Calculated properties

At the r2SCAN+rVV10 level, a Ru atom (bonded to 10 C, and to Al of the surface) of intact adsorbed RuCp2 on clean amorphous Al2O3 surface (coverage 0.90 per nm²) (remark: one small patch, and a learned potential made the glass; a bond of the surface opens) shows a smallest bonded Ru–C distance of 2.17 Å, a length of the longest ruthenium–carbon bond of 2.23 Å, an interatomic distance of the Ru-Al bond (adsorbate to substrate) of 2.64 Å and a vertical distance above the highest heavy atom of the adsorbate-free surface of 2.0 Å.